{"compound": "4H-SiC", "space_group": "P63mc", "system": "P on C's site next to vanadium (V, which isn't a vacancy) on Si's site, 4H polytype, charge 0, spin 1, on the quasi-cubic site of C and the quasi-cubic site of Si, about C3v symmetry, nucleus: C with 3 Si at 1.84 Å and 1 V at 1.99 Å, 1.99 Å from the atom with the most spin, mean of 3 alike", "method": "DFT-HSE06", "isotropic ¹³C hyperfine coupling constant [MHz]": -10.4, "axial component b of the carbon-13 hyperfine tensor (A∥ = a + 2b) [MHz]": 1.47, "Voronoi atomic spin population ρ [electrons]": 0.004, "s-projected spin magnetization within the atom's PAW sphere [electrons]": -0.003, "p-orbital spin population in the atom's PAW sphere [electrons]": -0.013}
{"compound": "diamond (C)", "system": "substitutional silver dopant, charge -2, spin 1/2, about Cs symmetry, nucleus: C with 4 C at 1.52 to 1.55 Å, 5.34 Å from the atom with the most spin, mean of 2 alike", "method": "PBEsol on HSE06 geometries", "isotropic ¹³C hyperfine coupling constant [MHz]": 23.7, "axial component b of the carbon-13 hyperfine tensor (A∥ = a + 2b) [MHz]": 1.85, "Voronoi atomic spin population ρ [electrons]": 0.016}